DFT results

Crystal, Symmetry, Case, Theory, Remark, Result
Ir, Fm-3m, "freestanding 0.68-nm-thick (110)-oriented thin film, 5-atomic-layer slab, ordered O adsorption on the top side at a coverage of 9.5 × 10¹⁴ atoms/cm²", RPBE on rescaled r2SCAN geometries, this method missed its lab check on elements' work functions, mean work function φ (upper and lower surfaces) 5.88 eV
(110)-cut slab of alpha-PbO2-type TiO2 (Pbcn) with 5 cationic layers and vacuum on both sides, -, "indices in the a, b, c = 4.5, 5.5, 4.9 Å setting, adsorbate-free", r2SCAN+rVV10, not checked against measurements, surface energy γ (mean of both faces) 1.41 J/m2; absolute difference in E_vac between the top and bottom surfaces 0.02 eV
the second transition state in the aqueous cleavage of the Si-O bond of Si(NH2)3-OSiH3 (a cluster model of silicon oxynitride) by water, -, "3 further explicit waters, in pure water, associative path; at this point: 2 H transfers", ωB97M-V/SMD//B3LYP-D4, -, Wiberg index of the scissile Si–O bond to the leaving group 0.59; IAO atomic charge at the Si centre 1.76 e; charge of the departing O atom in the intrinsic atomic orbital basis -1.04 e
Σ3 (111)[1-10] symmetric tilt grain boundary in CsCl-type RuAl, -, -, DFT-r2SCAN, -, "min. Al-Al interatomic distance, d_min 2.92 Å; shortest Al-Ru contact 2.49 Å; min. Ru-Ru interatomic distance, d_min 2.32 Å"
"O-deficient, Gd-doped monoclinic HfO2 (P21/c), 6.25% of cation sites holding Gd and 1.56% of O sites empty for charge neutrality", -, "+2% biaxial strain relative to the polar phase's (001) plane, lowest-energy orientation for this phase, one Hf30Gd2O63 SQS cell", DFT-PBEsol, not checked against measurements, "average clamped static dielectric constant 18.0; εzz(0) at fixed strain, z along the film normal, long and twofold axes perpendicular to z 20.4; ε∞ (mean) 4.87; minimum principal value of the static relative permittivity tensor at fixed strain 15.5; intermediate principal static dielectric constant (strain-clamped) 18.2; ε_max^S (static, largest principal value) 20.4"
OH⁻-mediated Si–O bond scission in the SiO2 model cluster SiF3-OSiF3 in water, -, "3 additional explicit water molecules, 1 M etchant, associative mechanism", ωB97M-V/SMD//B3LYP-D4, this method missed its lab check, "G_rel of the reactant complex (RC) at 25 °C, with the infinitely separated reactants set to zero 39.0 kJ mol⁻¹; free energy of the adduct intermediate relative to the isolated reactants at 25 °C -101.9 kJ mol⁻¹; ΔG_TS2 relative to the free reactants (Si-O breaking, T = 25 °C) -53.3 kJ mol⁻¹; G(product complex) − G(separated reactants) at 25 °C -99.3 kJ mol⁻¹"
reaction [Fe(H2O)6]²⁺ + C5H7O2⁻ ⇌ [Fe(C5H7O2)(H2O)4]⁺ + 2 H2O in aqueous solution, -, "ligand, in any protonation state: acetylacetonate", ωB97M-V/C-PCM//B3LYP-D4 with no outer waters, the same calculation in ωB97M-V/SMD missed its lab check, log K for binding at 25 °C 19.5
an isolated pair of neutral Sn and Hg atoms, -, "lowest electronic state found, relative to the separate atoms", scalar-relativistic Hartree-Fock, not checked against measurements, pair interaction energy at an interatomic distance of 0.9 Å 533.7 eV; pair interaction energy at an interatomic distance of 1 Å 342.0 eV; pair interaction energy at an interatomic distance of 1.1 Å 224.5 eV; pair interaction energy at an interatomic distance of 1.2 Å 147.8 eV; pair interaction energy at an interatomic distance of 1.3 Å 96.62 eV; pair interaction energy at an interatomic distance of 1.4 Å 63.15 eV
bare Cu(111), -, "etch step XeF2(g) → F (on 3 Cu) + XeF (on 2 Cu) (XeF2 breaking its Xe-F bond), 0.88 nm² cell", rev-vdW-DF2//r2SCAN+rVV10, not checked against measurements, energy of the product relative to the separated reactants -1.75 eV
a regular Ge-Ge bond near the interface of GeO2 on Ge(001), -, "1.1 Å into the Ge from interface 1, total charge 0, reaction: Ge-Ge + H2O → Ge-OH + H-Ge", DFT-r2SCAN, one path at one site in one model; an end point may not be fully relaxed; not checked against measurements, "Ea,fwd 2.53 eV; energy of the transition state relative to the final state 1.00 eV; reaction energy 1.53 eV"
elementary step SiCl3CH3* → SiCl2CH3* + Cl* on the Si-terminated (011) surface of IrSi (axes b < a < c), -, -, rev-vdW-DF2, this method missed its lab check; further bonds break past the saddle, activation energy (Ea) relative to the adsorbed reactant state 0.77 eV; apparent activation energy relative to the gas-phase reactant 0.29 eV
Ni2CaGe2, I4/mmm, -, DFT-PBEsol, not checked against measurements, ballistic conductance per unit area across the (001) plane 0.655 ×10¹⁵ S/m²; ballistic conductance per unit area across the (100) plane 0.806 ×10¹⁵ S/m²; ballistic conductance per unit area across the (110) plane 0.782 ×10¹⁵ S/m²; ballistic conductance per unit area across the (101) plane 0.810 ×10¹⁵ S/m²; ballistic conductance per unit area across the (111) plane 0.795 ×10¹⁵ S/m²; direction-averaged specific Sharvin conductance 0.779 ×10¹⁵ S/m²
splitting of surface-bound N2H4 into surface-bound NH2NH and H on the ruthenium (0001) surface already carrying 1.3 cyclopentadienyl ligands per square nanometer, -, in-plane cell area 1.59 nm², rev-vdW-DF2, this method missed its lab check on clean surfaces' barriers, activation energy (Ea) relative to the adsorbed reactant state 0.91 eV; ETS − E(separately adsorbed products) 1.69 eV
gaseous MoO2(OH)2, -, name: dihydroxodioxomolybdenum, binary-encounter-Bethe (BEB) theory on Hartree-Fock orbitals with an ωB97M-V threshold, not checked against measurements; Hartree-Fock's electronic state may differ from DFT's, total EI cross section (100 eV) 9.39 Å²; total EI cross section (200 eV) 8.28 Å²; total EI cross section (500 eV) 5.28 Å²; total EI cross section (1000 eV) 3.31 Å²
a-InGaZnO (In:Ga:Zn = 1:1:4), -, "O atom (bonded to 1 In and 3 Zn; 2.61 Å from the defect) at interstitial H (charge -1; as a hydroxyl; nearest metals Zn at 2.2 Å, Zn at 2.4 Å, Zn at 2.4 Å, Ga at 2.6 Å and In at 2.9 Å)", DFT-r2SCAN, "not checked against measurements; a learned potential made the glass; it may ionize in a larger cell; metals trap two of the electrons, and in HSE06 such forms are almost never as stable as charge +1; without the cell's charged background, about 0.2 eV higher per unit of positive charge; with the core hole its sign may differ", "initial-state contribution to the O 1s binding energy shift from the average over O atoms in the defect-free film -0.26 eV; O 1s binding energy shift in the initial-state approximation, relative to the same atom without the defect -0.01 eV"
substitutional chlorine impurity (Cl_O) in amorphous In-Ga-Zn-O of composition In:Ga:Zn = 1:3:2, -, "for EF at the conduction band minimum and ½Cl2 and ½O2 reservoirs, at the oxygen site formerly bound to gallium at 1.84 and 1.85 Å and zinc at 1.99 Å", DFT-r2SCAN, a learned potential made the glass; not checked against measurements; one site in one model; includes a lasting rearrangement of the glass, "E_form, charge state -1 2.65 eV"
Ga vacancy near the interface of Al2O3 on GaN(0001), -, "GaN side of interface 2, the N-face (000-1) of GaN facing Al2O3, 1.6 Å in, 4 N neighbours", DFT-r2SCAN, one site in one model; the defect moves or rebonds away from this site; not converged with the cell's size; the same calculation in HSE06 missed its lab check, defect effective U parameter centered on charge state +3 0.60 eV
melt-quenched amorphous InGaZnO4 (quench rate 270 K/ps), -, "O atom (bonded to 2 In and 1 Ga at 1.84 to 2.11 Å), pristine, quenched model 7", DFT-r2SCAN, such values missed their lab check; a learned potential made the glass, ¹⁷O QCC (C_Q) 6.02 MHz; asymmetry parameter η of the electric field gradient tensor 0.23
amorphous Si3N4 with 4.3 F and 4.3 NH per nm², -, "band of the N-H stretch of weakly hydrogen-bonded NH bonded to two Si (one mode per cell), in-plane cell area of 1.2 nm²", rev-vdW-DF2, "one small patch, and a learned potential made the glass", d_avg of the bonds involved in the stretching mode 1.022 Å
amorphous SiO2 with 4.1 OH/nm², -, "reaction O-H* + HfCp2Cl2 → O-Hf(C5H5)Cl2* + CpH (HfCp2Cl2 = dichlorobis(cyclopentadienyl)hafnium) at a full inhibitor layer of acetic acid (bound by AcOH + OH* → C2H3O2* + H2O; 3.4 per nm²), 1.45 nm² periodic slab, gas held at 10 Pa", transition-state theory on rev-vdW-DF2//r2SCAN+rVV10, not checked against measurements; a spectator ligand has slipped on or left its metal; one patch of a glass that a learned potential made; the slab has a lower form; with estimated vibrations, "log10 of the net rate per site in s⁻¹ at 150 °C, ignoring competing reactions -33.4; log10 of the net rate per site in s⁻¹ at 250 °C, ignoring competing reactions -27.7; log10 of the net rate per site in s⁻¹ at 350 °C, ignoring competing reactions -23.7"
the aqueous cleavage of the In-N bond of In(OH)F(H2O)-NHIn(OH)2(H2O) (a cluster model of InN) by OH⁻, -, "3 further explicit waters, etchant at 1 mol/L, hydrolysis", B3LYP-D4/C-PCM, "this method missed its lab check; the metal has fewer neighbors than in many solids, so may react far more easily than its film; the metal may hold too few waters; ωB97M-V's barriers on metals are below measured ones; forms with a further bridge, which can be much lower, were left out", increase in Gibbs energy at 25 °C across the pair of points setting the barrier in ωB97M-V 64.8 kJ mol⁻¹
"SiCl4–MoSi2(110) adsorption system (tetragonal substrate, molybdenum/silicon surface termination)", -, -, optB88-vdW//rev-vdW-DF2, the same calculation in rev-vdW-DF2 missed its lab check on binding energies, "ΔG of adsorption at 200 °C and a pressure of 10 Pa, harmonic adsorbate model -0.67 eV; ΔG of adsorption at 300 °C and a pressure of 10 Pa, harmonic adsorbate model -0.43 eV; ΔG of adsorption at 400 °C and a pressure of 10 Pa, harmonic adsorbate model -0.20 eV"
gaseous MoCl4(NCMe)2⁻, -, "quartet, anion of: bis(acetonitrile)tetrachloromolybdenum", ωB97X-D3(BJ), -, Hirshfeld atomic charge of Mo 0.41 e; net charge on each Cl atom from Hirshfeld population analysis -0.43 e; Hirshfeld charge on each acetonitrile ligand 0.16 e; Hirshfeld spin on Mo 2.38; unpaired spin population on each chlorine from Hirshfeld analysis 0.10; Hirshfeld spin population on each acetonitrile ligand 0.11
gaseous Rh(EtCp)(CO)2, -, 10 Pa in N2 diluent (100 Pa), unimolecular rate theory on CCSD(T)//PBE0-D3(BJ), the same calculation in ωB97M-V missed its lab check on main-group rates; a ground state's spin is unsure, "lg(k_upper / s⁻¹) at 100 °C, one-step unimolecular decomposition, sum over channels -12.9; lg(k_upper / s⁻¹) at 200 °C, one-step unimolecular decomposition, sum over channels -6.4; lg(k_upper / s⁻¹) at 300 °C, one-step unimolecular decomposition, sum over channels -2.1; lg(k_upper / s⁻¹) at 400 °C, one-step unimolecular decomposition, sum over channels 0.9; lower bound on decomposition temperature T_dec, defined by a total one-step unimolecular rate of 0.01 s⁻¹ 300 °C"